Calculated properties

Task: estimate the PBEsol on HSE06 geometries result for a pair made of Si at the As position and antisite Ga on the As sublattice in cubic GaAs (charge +1, spin 1, about Cs symmetry, nucleus: Si with 4 Ga at 2.36 to 2.45 Å, part of the defect, 4.05 Å from the atom with the most spin) (remark: the ground state is unsure; a mean over unlike nuclei or directions; not a gapped ground state in this method).
Answer: net spin within the atom's Voronoi cell 0.008 electrons

Task: estimate the r²SCAN+rVV10 on r²SCAN geometries result for the recoil ejection of HCl from the surface of α-quartz SiO2(0001) with 9.7 geminal silanols per nm², then modified (added HCl: 4.2 per nm²) (kick along the outward normal to the group HCl as a whole, which has no covalent bonds to the surface and whose H lies 0.93 Å below the highest atom, 1.44 nm² cell at 0 K) (remark: not checked against measurements).
Answer: neutral HCl removal energy at frozen geometry 0.47 eV

Q: What does r²SCAN give for InN (P63mc) with Se on 2.78% of the N sites (8.9×10²⁰ cm⁻³) (periodic array of neutral dopants, at the undoped r2SCAN lattice, no spin-orbit coupling) (remark: not checked against measurements)?
A: The E_F − E_C (undoped host with the same number of electrons in jellium) is 1.585 eV.

Q: What does r²SCAN+rVV10 give for the reaction La-O + NH3 → La-NH2 + H-O of one molecule with one La-O bond in La2O3 glass (attack at the La of one LaO7 unit, on a typical 2.34 Å bond whose leaving O is shared by 4 La at 96°, 102° and 102° to it) (remark: barely checked against measurements; a learned potential made the glass; other bonds change too; probably about 0.2 eV too low, to judge by coupled cluster on molecules; the search is unsure in glasses with a metal; includes the molecule's move from another atom, where it may react more easily; the attacked bond doesn't fully break; a higher saddle may lie on the way)?
A: The energy barrier relative to the most stable pre-reaction complex at the bond is 1.44 eV.

Q: What does r²SCAN+rVV10 on rescaled r²SCAN geometries give for a He interstitial defect in Pd2Si (P-62m) (p(He) = 1 bar, compound formation neglected) (remark: not checked against measurements)?
A: The log10 of the equilibrium concentration of dissolved He in atoms per host atom at 100 °C is -39.1, the log10 of the equilibrium concentration of dissolved He in atoms per host atom at 400 °C is -24.7 and the log10 of the equilibrium concentration of dissolved He in atoms per host atom at 800 °C is -17.9.

Q: What does r²SCAN+rVV10 give for the reaction Sn* + 4 F* + 4 Htfac(g) → Sn vacancy + Sn(tfac)4(g) + 4 HF(g) (tfac = trifluoroacetylacetonate) at a top Sn atom (originally bonded to 5 O and 1 F) on rutile-structured SnO2(110) after surface fluorination to 9.3 F/nm² (1.29 nm² slab cell) (remark: this method missed its lab check on which materials etch; sensitive to the slab's thickness; the last uptake includes an O atom's return to its site)?
A: The overall reaction energy per atom removed is 5.81 eV.

Task: estimate the PBEsol ΔSCF on r²SCAN+rVV10 geometries result for an Al atom (bonded to 3 H and N) of intact adsorbed AlH3(NMe3) on Ir(111)-(2×2)-O (θ = 1/4, fcc sites) (coverage = 0.98/nm2) (remark: not checked against measurements; at best metastable, as a reacted form is lower).
Answer: core-level Al 2p3/2 binding-energy shift (relative to Al bonded to 3 H and N in gaseous AlH3(NMe3), after adding the adsorbate-free surface's work function) -0.78 eV

Task: estimate the DD-PBE0 on HSE06 geometries result for a pair made of Si at the Hf position and Al at the Zr position in ordered Hf0.5Zr0.5O2 (Pc) (polar orthorhombic phase, Hf and Zr in alternate (001) planes, charge 0, spin 1/2, about C1 symmetry, nucleus: Si with 6 O at 1.74 to 1.86 Å, part of the defect, 1.79 Å from the atom with the most spin) (remark: a lower, rearranged state exists).
Answer: net spin within the atom's Voronoi cell -0.013 electrons